Simulation summary

A substitutional Al impurity at the Zr site adjacent to a substitutional N impurity at the O site (Al_Zr–N_O) in m-zirconia (charge +3, spin 1/2, on the O site with 3 Zr at a mean 2.09 Å, about C1 symmetry, nucleus: Zr with 6 O at 2.01 to 2.28 Å and 1 N at 2.86 Å, 2.86 Å from the atom with the most spin) was studied in PBEsol on HSE06 geometries, where its quadrupole coupling eQVzz/h of ⁹¹Zr equals 55.9 MHz and its net spin on the atom (in its Voronoi cell) equals 0.023 electrons.
Si on Hf's site next to Si on Hf's site in HfZrO4 (Pc) (polar orthorhombic phase, Hf and Zr in alternate (001) planes, charge -1, spin 1/2, about C1 symmetry, nucleus: Zr with 8 O at 2.15 to 2.62 Å, with the most spin) was studied in DD-PBE0 on HSE06 geometries (remark: not checked against measurements; this charge is never the stable one), where its quadrupole coupling eQVzz/h of ⁹¹Zr equals 50.0 MHz.